PtAg5 (space group P4/mmm) by HSE12s (remark: doubtful: it includes the strain energy of another functional's geometry) => energy relative to the P-62m structure 7.50 meV/atom
ZrTiSi (space group P4/nmm) by LDA (remark: doubtful: it includes the strain energy of another functional's geometry) => energy relative to the P-62m structure 14.84 meV/atom
CaCuAl (space group P-6m2) by SCAN (remark: doubtful: it includes the strain energy of another functional's geometry) => energy relative to the P-62m structure 57.40 meV/atom